Calculated properties

We ran HSE06 on Al$_4$Cu$_4$S$_4$Te$_3$Se (space group Pm) and found that its ΔE$_{mix}$ vs. Ama2 CuAlSTe and Ama2 CuAlSSe is -3.320 meV per atom.
When Cu4Al4S4TeSe3 (space group Pm) is calculated with HSE06, the ΔE$_{mix}$ vs. Ama2 CuAlSTe and Ama2 CuAlSSe is 13.70 meV per atom.